P63/mmc V2AlC(0001) on R-3m CaUO4(01-12) was studied in r²SCAN+rVV10 with HSE06 band edges (remark: this method failed a lab check: a barrier's change between two metals on one substrate), where its barrier height Φ<sub>Bn</sub> equals 0.541 eV and its barrier height Φ<sub>Bp</sub> equals 3.05 eV.

Within r²SCAN+rVV10 with HSE06 band edges, single-layer phosphorene on an arsenic (0001) electrode (remark: this method failed a lab check: a barrier's change between two contacts, against spectra) is found to have a barrier height Φ<sub>Bn</sub> of 0.576 eV and a barrier height Φ<sub>Bp</sub> of 0.941 eV.

Within r²SCAN+rVV10 with HSE06 band edges, Bi(0001) on BeO(10−10) (wurtzite structure) is found to have a barrier height Φ<sub>Bn</sub> of 5.28 eV.

Within r²SCAN+rVV10 with HSE06 band edges, the hexagonal carbon (0001)/monoclinic calcium titanium silicate (100) contact (remark: this method failed a lab check: a barrier's change between two metals on one substrate) is found to have a barrier height Φ<sub>Bn</sub> of 0.911 eV and a barrier height Φ<sub>Bp</sub> of 3.83 eV.